First-principles data

| compound | case | method | remark | result |
|---|---|---|---|---|
| bare m-HfO2(-111) surface | surface Hf atom (bonded to 7 O, and to O of the adsorbate; 1.5 Å below the adsorbate-free surface's top heavy atom) beside reacted H2O2 (split into HO2 (on Hf) and H (on O)), coverage 0.76 per nm² | HSE06 ΔSCF on r2SCAN+rVV10 geometries | its lab check passed, but had no case like this; its calibration, in a metal, may not carry over; other products may be lower; less sure for a transition metal in a compound | binding energy Eb of the hafnium 4f7/2 level with respect to the vacuum level of the surface without adsorbates (calibrated to one measured line) 21.72 eV |
| clean c-TaN(100) with a distorted structure | Hf atom (bonded to 4 Cl, and to N of the surface) of intact adsorbed HfCl4, coverage 0.65 per nm² | PBEsol ΔSCF on r2SCAN+rVV10 geometries | its lab check passed, but had no case like this; the thin slab distorts; the surface is metastable, as it has a lower form; the slab is probably too thin, so it may be 0.4 eV off; its calibration, in a metal, may not carry over; less sure for a transition metal in a compound | Hf 4f7/2 binding energy (referenced to the Fermi level, calibrated to one measured line) 15.45 eV |
| bare bixbyite In2O3(111) | Hf atom (in Cl3Hf; bonded to 3 Cl, and to 2 O of the surface) of the adsorbed product of the step HfCl4 → HfCl3* + Cl*, coverage 0.56 per nm² | r2SCAN ΔSCF on r2SCAN+rVV10 geometries | its lab check passed, but had no case like this; its calibration, in a metal, may not carry over; the product may have lower forms; less sure for a transition metal in a compound | binding energy Eb of the hafnium 4f7/2 level with respect to the vacuum level of the surface without adsorbates (calibrated to one measured line) 21.64 eV |
| bare wurtzite ZnO(10-10) surface | Hf atom (in Cl2Hf; bonded to 2 Cl, and to 4 O of the surface) of the adsorbed product of the step HfCl3* → HfCl2* + Cl* (earlier: HfCl4 dissociates at its bond to Cl), coverage 0.75 per nm² | r2SCAN ΔSCF on r2SCAN+rVV10 geometries | its lab check passed, but had no case like this; its calibration, in a metal, may not carry over; the product may have lower forms; less sure for a transition metal in a compound | binding energy Eb of the hafnium 4f7/2 level with respect to the vacuum level of the surface without adsorbates (calibrated to one measured line) 21.90 eV |
| silanol-terminated SiO2 (α-cristobalite, (101) face) with 4.9 single ≡Si–OH sites per nm² | Hf atom (in HHfI2S; bonded to S and 2 I, and to 2 O of the surface) of the adsorbed product of the step O-HfI3* + H2S → O-HfI2(SH)* + HI (earlier: HfI4 binds at O-H and loses I as HI), coverage 0.61 per nm² | PBEsol ΔSCF on r2SCAN+rVV10 geometries | its lab check passed, but had no case like this; its calibration, in a metal, may not carry over; the product may have lower forms; less sure for a transition metal in a compound | binding energy Eb of the hafnium 4f7/2 level with respect to the vacuum level of the surface without adsorbates (calibrated to one measured line) 22.37 eV |
| Mo(110)-(2×1)-O (θ = 1/2, 3-fold hollow sites) | Hf atom (in C11H13Hf; bonded to 11 C, and to 2 O of the surface) of reacted HfCp2Me2 (split into C11H13Hf (on O) and CH3 (on Mo)), coverage 0.89 per nm² | r2SCAN ΔSCF on r2SCAN+rVV10 geometries | its lab check passed, but had no case like this; its calibration, in a metal, may not carry over; other products may be lower; less sure for a transition metal in a compound | Hf 4f7/2 binding energy (referenced to the Fermi level, calibrated to one measured line) 16.13 eV |
| bare Ir(111) | Hf atom (in HfI3; bonded to 3 I, and to 3 Ir of the surface) of reacted HfI4 (split into HfI3 (on Ir) and I (on Ir)), coverage 0.98 per nm² | RPBE ΔSCF on r2SCAN+rVV10 geometries | its lab check passed, but had no case like this; its calibration, in a metal, may not carry over; other products may be lower; less sure for a transition metal in a compound | Hf 4f7/2 binding energy (referenced to the Fermi level, calibrated to one measured line) 15.30 eV |
| bare TiN(100) surface | Hf atom (in Cl2Hf; bonded to 2 Cl, and to N of the surface) of the adsorbed product of the step HfCl3* → HfCl2* + Cl* (earlier: HfCl4 dissociates at its bond to Cl), coverage 0.86 per nm² | RPBE ΔSCF on r2SCAN+rVV10 geometries | its lab check passed, but had no case like this; its calibration, in a metal, may not carry over; the product may have lower forms; less sure for a transition metal in a compound | Hf 4f7/2 binding energy (referenced to the Fermi level, calibrated to one measured line) 15.07 eV |
| Si(100)-p(2×2) (clean, buckled dimers) | Hf atom (bonded to 4 I, and to 2 Si of the surface) of intact adsorbed HfI4, coverage 0.85 per nm² | r2SCAN ΔSCF on r2SCAN+rVV10 geometries | its lab check passed, but had no case like this; its calibration, in a metal, may not carry over; less sure, as electrons probably drifted into a level that the hole pulls down; less sure for a transition metal in a compound | binding energy Eb of the hafnium 4f7/2 level with respect to the vacuum level of the surface without adsorbates (calibrated to one measured line) 20.96 eV |
| AlN(10-10), with one NH2 on each top Al and one H on each top N | Hf atom (in C9H24HfN3; bonded to 3 N, and to 2 N of the surface) of the adsorbed product of the step N-H* + Hf(NEtMe)4 → N-Hf(NEtMe)3* + HNEtMe, coverage 1.08 per nm² | PBEsol ΔSCF on r2SCAN+rVV10 geometries | its lab check passed, but had no case like this; its calibration, in a metal, may not carry over; the product may have lower forms; less sure for a transition metal in a compound | binding energy Eb of the hafnium 4f7/2 level with respect to the vacuum level of the surface without adsorbates (calibrated to one measured line) 18.72 eV |
| bare β-Ga2O3(010) | Hf atom (in Cl3Hf; bonded to 3 Cl, and to 2 O of the surface) of the adsorbed product of the step HfCl4 → HfCl3* + Cl*, coverage 0.73 per nm² | PBEsol ΔSCF on r2SCAN+rVV10 geometries | its lab check passed, but had no case like this; the surface is metastable, as it has a lower form; its calibration, in a metal, may not carry over; the product may have lower forms; less sure for a transition metal in a compound | binding energy Eb of the hafnium 4f7/2 level with respect to the vacuum level of the surface without adsorbates (calibrated to one measured line) 22.58 eV |
| ZrO2(-111) (monoclinic, hydroxylated, bridging OH at 4.5 nm⁻²) | Hf atom (in C9H24HfN3; bonded to 3 N, and to 2 O of the surface) of the adsorbed product of the step O-H* + Hf(NEtMe)4 → O-Hf(NEtMe)3* + HNEtMe, coverage 0.75 per nm² | HSE06 ΔSCF on r2SCAN+rVV10 geometries | its lab check passed, but had no case like this; its calibration, in a metal, may not carry over; the product may have lower forms; less sure for a transition metal in a compound | binding energy Eb of the hafnium 4f7/2 level with respect to the vacuum level of the surface without adsorbates (calibrated to one measured line) 20.07 eV |
| W(110) (clean surface) | Hf atom (in C10H9ClHf; bonded to 10 C and Cl, and to 3 W of the surface) of reacted HfCp2Cl2 (split into C10H9ClHf (on W), H (on W) and Cl (on W)), coverage 0.88 per nm² | r2SCAN ΔSCF on r2SCAN+rVV10 geometries | its lab check passed, but had no case like this; its calibration, in a metal, may not carry over; other products may be lower; less sure for a transition metal in a compound | Hf 4f7/2 binding energy (referenced to the Fermi level, calibrated to one measured line) 15.46 eV |